Simulation summary

N on O's site with added H near the interface of amorphous HfO2 on amorphous In3GaZn2O8, 6.4 Å into the amorphous In3GaZn2O8 from interface 1; HSE06 (remark: one site in one model; includes a wider rearrangement of the stack; its depth differs with its charge; the passivant doesn't stay bonded at the defect; not checked against measurements); passivation reaction energy (negative if exothermic) exchanging atoms with H2 molecules (Fermi level at mid-gap of amorphous In3GaZn2O8) -1.64 eV